Simulation summary

Calculations on a Br-on-S substitution in 1T-NbS2 (under +1% of biaxial strain in the (0001) plane, 1 in 18) with LDA yield a density of states within about 0.4 eV of the Fermi level of 0.404 states/eV per atom. Calculations on In substituting for Sn (next to 3 Co and 3 Cu) in CoAuCu2Sn4 (P3m1) (25% In) with PBE yield a density of states within about 0.4 eV of the Fermi level of 0.564 states/eV per atom.